Computed values

Task: estimate the DFT (r2SCAN) result for Zr3Pd4Ge4 in Immm.
Answer: phonon-limited resistivity at 300 K along the best direction in r2SCAN, with any correction for spin-orbit coupling 38.51 μΩ cm

Q: What does r2SCAN, harmonic give for the Ba-Pd-In compound BaPd2In3 in No. 63 (element: In)?
A: The root-mean-square displacement of In along one axis at 298 K by r2SCAN is 0.107 Å.

Q: What does DFT (r2SCAN) give for Sc5Ga2O2 (scandium gallium oxide) in No. 74?
A: The formation energy is -1.7 eV/atom.

Q: What does Boltzmann equation in r2SCAN+rVV10 give for Y2AuTe (yttrium gold telluride) in No. 63?
A: The share of the lattice thermal conductivity that is tunnelling between modes at 300 K by the Boltzmann equation in r2SCAN is 3.63 % and the mean width of the phonons, as a share of their frequency, at 300 K by the Boltzmann equation in r2SCAN is 1.32 %.

Task: estimate the DFT (r2SCAN) result for the Mn-Fe-Ga compound Mn4Fe2Ga3 in No. 164.
Answer: density 7.34 g/cm³, energy above competing phases 52 meV/atom, cohesive energy 3.55 eV/atom and states at Fermi level 0.57 per eV per atom

Q: What does r2SCAN+U with independent particles and r2SCAN+U's gap, where absorption reaches 1 per μm give for trivanadium pentoxide in No. 13 (remark: by direct transitions alone, 0.17 eV above the indirect gap)?
A: The photon energy at which absorption reaches 1 per μm is 0.73 eV.

Task: estimate the phonons alone in r2SCAN, at 300 K result for Pt4B3 (platinum boride) in No. 15.
Answer: mean free path of electrons at 300 K in r2SCAN 5.7 nm

Q: What does r2SCAN+U give for NiTi2O2(PO4)2 in No. 14?
A: The shear modulus is 64 GPa and the Young's modulus is 163 GPa.